DFT results

[DFT-r2SCAN] α-quartz silicon dioxide [#154], C–Cu complex (C(O)–Cu(i)), total magnetization (μB): 1 for q = -2, 0 for q = -3, metastable minimum for q = -3 (remark: one charge is never the lowest (negative U); an unsure charge correction; such values missed their lab check): emission FWHM at 0 K for hole capture in charge state -3 = 0.55 eV
[HISS] elemental silicon (Si), Se–Zn complex (Se(Si)–Zn(Si)), total magnetization (μB): 1 for q = +1, 0 for q = 0 (remark: such values missed their lab check): 0 K emission peak width (FWHM) for capture of a CBM electron by the +1 charge state = 0.18 eV
[DFT-r2SCAN] aluminium nitride (AlN), native Al interstitial (Al(i)), total magnetization (μB): 1 for q = 0, 0 for q = -1, metastable minimum for q = -1 (remark: such values missed their lab check): emission FWHM at 0 K for hole capture in charge state -1 = 0.52 eV
[DFT-HSE06] monoclinic HfO2 [P21/c], N on O's site next to N on O's site, on the O site with 3 Hf neighbours at a mean 2.08 Å and the O site with 3 Hf neighbours at a mean 2.08 Å, net spin 1 μB at charge +3 and 2 μB at charge +2, in a metastable form at charge +2 (remark: it has rearranged away from the named sites; the host also self-traps holes; such values missed their lab check): emission FWHM at 0 K for hole capture in charge state +2 = 0.59 eV
[DFT-HSE06] m-zirconium oxide, Se at the O position (Se(O)), O sublattice position coordinated by 3 Zr atoms, mean separation 2.09 Å, total spin magnetization 0 μB (charge state +2), 1 μB (charge state +1), metastable state of the +2 defect (remark: it has rearranged away from the named sites; one charge is never the lowest (negative U); the host also self-traps holes; such values missed their lab check): emission FWHM at 0 K for hole capture in charge state +1 = 0.51 eV
[HISS] zinc-blende ZnSe [F-43m], Ti on Zn's site, net spin 1 μB at charge +1 and 2 μB at charge 0 (remark: such values missed their lab check): 0 K emission peak width (FWHM) for capture of a CBM electron by the +1 charge state = 0.22 eV, emission FWHM at 0 K for hole capture in charge state 0 = 0.22 eV
[HISS] anatase titania, Cr at the Ti position (Cr(Ti)), total magnetization (μB): 1 for q = +1, 2 for q = 0 (remark: such values missed their lab check): 0 K emission peak width (FWHM) for capture of a CBM electron by the +1 charge state = 0.61 eV
[DFT-r2SCAN] rutile germanium oxide, Rh at the Ge position (Rh(Ge)), total magnetization (μB): 2 for q = +1, 1 for q = 0 (remark: such values missed their lab check): 0 K emission peak width (FWHM) for capture of a CBM electron by the +1 charge state = 0.52 eV